1. Ir3CuZn4 in Cmcm: optB88-vdW (remark: doubtful: it includes the strain energy of another functional's geometry) formation enthalpy -0.16 eV atom⁻¹
2. W4Ge3Si5 in Cm: DFT (r2SCAN) formation enthalpy -0.12 eV atom⁻¹
3. Zr6CrAs2 in P-62m: DFT (LDA) (remark: doubtful: it includes the strain energy of another functional's geometry) formation enthalpy -0.64 eV atom⁻¹
4. AuPAs in P2_13: r2SCAN+SOC formation enthalpy 0.00 eV atom⁻¹
5. Mg4Cd2STe5 in P3m1: DFT (PBEsol) formation enthalpy -0.68 eV atom⁻¹
6. AuSnSb in P-43m: revTPSS (remark: doubtful: it includes the strain energy of another functional's geometry) formation enthalpy -0.05 eV atom⁻¹
7. RuNiSi in P4/nmm: PET-OMat-S (machine-learned potential) formation enthalpy -0.40 eV atom⁻¹
8. Al2IrCrO8 in Cmmm: MS-B86bl (remark: doubtful: it includes the strain energy of another functional's geometry) formation enthalpy -1.76 eV atom⁻¹